DFT results

alpha-quartz SiO2 (space group #154), (F_i + N_O) complex, in its lowest form at each charge by DD-r²SCAN (remark: the supercell may bias an open shell's anisotropy; not checked against measurements) => ∂E^f/∂ε_biax, (001) plane, tensile ε > 0, q = +1, EF = VBM -32 meV/%, dE_f/dε for uniaxial stress ∥ [100] (ε > 0 in tension, q = +1, EF = E_VBM, min. over orientations) -23 meV/%, max. dE_f/dε over orientations (uniaxial stress ∥ [100], tensile ε > 0, q = +1, EF = E_VBM) -2 meV/%
amorphous In-Ga oxide (In:Ga = 1:1), O atom (neighbours Ga at 1.86 Å (which has 4 O), In at 2.12 Å (5 O), In at 2.24 Å (6 O), In at 2.59 Å (6 O)), defect-free, quenched sample 2 by r2SCAN meta-GGA (remark: not checked against measurements; a learned potential made the glass) => initial-state O 1s core-level binding energy shift relative to the O average in the defect-free film 0.22 eV
gaseous Ni(NMe2), name: (dimethylamido)nickel by ωB97M-V without VV10//ωB97X-D3(BJ) (remark: not checked against measurements) => mean static electronic polarizability volume α′ 11.5 Å3
baddeleyite-type HfO2, Fe_Hf defect, net spin 5 μB at charge -1 and 4 μB at charge -2 by DD-r²SCAN (remark: from an extrapolated curve; such barriers missed their lab check, and real ones can be far lower) => classical barrier to electron trapping by the defect in charge state -1, from configuration-coordinate curves 0.58 eV
clean TiN(100) surface, reaction InMe3 → C3H8In* + H* (by C-H scission, with the H going to the surface's N; InMe3 = trimethylindium), 1.16 nm² cell by r²SCAN+rVV10 (remark: not checked against measurements) => adsorbed-product state energy with respect to the isolated reactants -0.22 eV
amorphous In-Ga-Zn oxide (In:Ga:Zn = 3:2:1), O atom (bonded to 1 In, 2 Ga and 1 Zn at 1.89 to 2.24 Å), defect-free, quenched sample 2 by r2SCAN meta-GGA (remark: such values missed their lab check; a learned potential made the glass) => ¹⁷O quadrupole coupling C_Q (eQV_zz/h) -1.84 MHz, electric field gradient asymmetry parameter 0.82
isolated neutral Zr–Cs atom pair, lowest electronic state found, relative to the separate atoms by scalar-relativistic CCSD(T) (remark: not checked against measurements) => energy relative to the separated atoms at R = 0.8 Å 644.6 eV, energy relative to the separated atoms at R = 0.9 Å 417.5 eV, energy relative to the separated atoms at R = 1 Å 281.1 eV, energy relative to the separated atoms at R = 1.1 Å 193.1 eV, energy relative to the separated atoms at R = 1.2 Å 133.7 eV, energy relative to the separated atoms at R = 1.3 Å 93.65 eV
single Ru adatom on the Ta(110) surface alloy with 25 at.% Bi in the outermost layer by r²SCAN+rVV10 (remark: a lower site may have been missed; the adatom is metastable, as it's lower once it enters or rearranges the surface; probably depends on the cell's size; the added element's arrangement is assumed) => shortest interatomic distance to Ta at the equilibrium adsorption site (lowest in energy) 2.42 angstrom, elevation above the unadsorbed surface's outermost atom at the energetically lowest site 1.03 angstrom, net atomic charge from Bader analysis at the most stable site -0.88 e, adatom local spin magnetic moment, magnitude, by Hirshfeld analysis at the energetically most favourable site 0.00 Bohr magnetons